Computed values

formula  case  functional  Mg 3s contribution to the orbital occupied by the extra electron at the optimized anion geometry [%]  C 2p contribution to the orbital occupied by the extra electron at the optimized anion geometry [%]  C 2s contribution to the orbital occupied by the extra electron at the optimized anion geometry [%]  Cl 3p contribution to the orbital occupied by the extra electron at the optimized anion geometry [%]  excess-electron MO fraction outside the free atoms' occupied AO shells (optimized anion) [%]  RMS radius of the excess-electron orbital in the relaxed anion [Å]
gaseous MgPhCl  name: chloro(phenyl)magnesium  ωB97M-V//ωB97X-D3(BJ)  55  7  5  4  27  2.4